First-principles data

Crystal	Space group	System	Method	Remark	Result	experimental value
ZrSnS2Te2	-	Br at the S position (Br_S) (next to 2 Sn and 1 Zr) in a sheet, 1 in every 12 substituted	DFT-PBEsol	-	energy of substitution -0.5 eV	-
SrMnSn	P4/nmm	neutral Sr-site vacancy (V_Sr), 24-atom cell, μ_i = μ_i(pure element)	DFT-PBEsol	-	E_form 2.7 eV	-
Ba2ZnIn	Fm-3m	(110) surface, 5.8 Å film	DFT-HSE06	doubtful: it includes the strain energy of another functional's geometry	surface formation energy 0.4 J/m²	-
L12 PdCu3	-	Cr at the Cu position (Cr_Cu), 1 in every 24 substituted	DFT-r2SCAN	doubtful	energy of substitution 0.4 eV	-
(11-20) Sr2CoCuP2 surface	P-6m2	film 7.8 angstroms in thickness	DFT-PBEsol	-	DOS near E_F (about ±0.2 eV) 0.381 states/eV per atom; highest spin magnetic moment among all atomic sites 0.000 Bohr magnetons; spin polarization around the Fermi energy -37.00 %	-
(10-10) Y3RhGa3Si2 surface	P-62m	film 17.7 angstroms in thickness	r2SCAN-L	-	work function 3.1 eV	-
ilmenite CdSnO3	R-3	Br substituting for O, 1 in 24	DFT-HSE06	-	calculated maximum gap around the Fermi energy 2.299 eV; calculated occupied-unoccupied gap 0.000 eV	undoped CdSnO3 (ilmenite, R-3): band gap 3.07 eV
SrY4Rh5	P4/mmm	-	DFT-HSE06	doubtful: it includes the strain energy of another functional's geometry	ΔE_f -0.9 eV per atom	-
Cd2HgZnS4	P1	neutral S-site vacancy (V_S) (next to 1 Cd, 2 Hg and 1 Zn), supercell size: 32 atoms	HSE12s	-	calculated maximum gap around the Fermi energy 2.323 eV; calculated occupied-unoccupied gap 2.323 eV	-
NbSn3S8	-	sheet	DFT-PBEsol	-	work function 5.7 eV	-
K2TaNbO6	I4mm	vanadium at the Nb position, 1 in every 4 substituted	DFT-PBEsol	-	energy of substitution 2.0 eV	-
(101) Pd4Bi3 surface	I4/mmm	film 3.5 angstroms in thickness	DFT-HSE06	doubtful	work function 4.6 eV	-
Al7P5Sb2	Cm	Ru at the Al position (Ru_Al) (site 1 of 7), 1 in every 21 substituted	DFT-PBEsol	doubtful: the cell isn't fully relaxed	net μ_spin per cell 0.987 Bohr magnetons; highest spin magnetic moment among all atomic sites 0.350 Bohr magnetons	-
Hg2Zn3Se4Te	Cm	Al substituting for Hg (site 2 of 2), 1 in 6	DFT-r2SCAN	-	unit-cell parameter a 7.255 angstrom; b lattice parameter 4.184 angstrom; lattice constant c 17.52 angstrom; average distance from the dopant site to its 4 nearest neighbors 2.412 angstrom; volumetric strain based on volume per atom -0.775 %	-
(11-20) BaCoF6 surface	R-3m	film 7.3 angstroms in thickness	DFT-r2SCAN	-	EA 7.8 eV	-
L12 Pt3Sn	Pm-3m	Ni substituting for Sn, 1 in 8	PBEsol+DMFT	-	maximum PM-phase persistent d-shell moment 0.918 Bohr magnetons; instantaneous d-shell moment (maximum over sites) 1.043 Bohr magnetons	-
Bi3Te2Se	P-3m1	neutral Se-site vacancy (V_Se), supercell size: 36 atoms	rVV10	-	calculated occupied-unoccupied gap 0.073 eV	-
In3AlGaSbAs4	Cm	-	DFT-r2SCAN	-	formation energy referenced to the Cm phases of In3Ga2SbAs4 and In3Al2SbAs4 -3.115 meV atom⁻¹	-
CaAg6In6	C2/m	-	DFT (LDA)	-	DOS near E_F (about ±0.4 eV) 0.348 states/eV per atom	-
(11-20) Ba2AuP surface	R-3m	film 18.5 angstroms in thickness	DFT-HSE06	-	calculated smallest direct gap 1.005 eV	-
KCrO2	P63/mmc	neutral O-site vacancy (V_O), supercell size: 32 atoms	TM	not the ground state; doubtful: the run may have ended in a false, metastable or unconverged electronic or spin state	net μ_spin per cell 20 Bohr magnetons; highest spin magnetic moment among all atomic sites 2.812 Bohr magnetons	-
WMo2S6	Cm	neutral S-on-Mo antisite (S_Mo), supercell size: 36 atoms	r2SCAN+D3(BJ)-ATM	-	calculated maximum gap around the Fermi energy 0.387 eV; calculated occupied-unoccupied gap 0.387 eV	-
In2TeSe	Cm	2D sheet, number of layers: 1	HISS	doubtful	VBM depth below vacuum 5.9 eV	-
TiWMn4	F-43m	Zr substituting for Ti, 1 in 4	DFT-HSE06	-	DOS near E_F (about ±0.4 eV) 0.717 states/eV per atom	-
Mo2CoNi	I4/mmm	neutral Co-on-Mo antisite, 32-atom cell, from the pure elements	DFT-PBEsol	-	E_form 0.4 eV	-
Rh2NiZn4	I4/mmm	Ga at the Zn position (Ga_Zn), 1 in every 16 substituted	vdW-DF2	doubtful: it includes the strain energy of another functional's geometry	energy of substitution -0.2 eV	-
(010) NiYb surface	Pnma	film 9.7 angstroms in thickness	DFT-r2SCAN	-	work function 3.2 eV	-
gupeiite (Fe3Si)	-	Co at the Si position (Co_Si), 1 in every 8 substituted	PET-OMat-S (machine-learned potential)	-	energy of substitution 1.6 eV	-
TiSn3S8	P3m1	P at the S position (P_S) (site 6 of 8), 1 in every 24 substituted	DFT (LDA)	doubtful: the moment doesn't fit the electron count, so bands are partly filled on this k-mesh	calculated occupied-unoccupied gap 0.000 eV	-
(11-20) TiCoAl2 surface	R-3m	film 8.3 angstroms in thickness	DFT-r2SCAN	-	magnetic moment 0.5 μB per atom	-
YbCd2Sb2	P-3m1	neutral He interstitial, 30-atom cell	DFT-HSE06	4f levels left out	calculated maximum gap around the Fermi energy 0.725 eV; calculated occupied-unoccupied gap 0.725 eV	-
NaNb3O8	Pmmn	Cl at the O position (Cl_O) (site 4 of 5), 1 in every 32 substituted	DFT-r2SCAN	-	energy of substitution 4.3 eV	-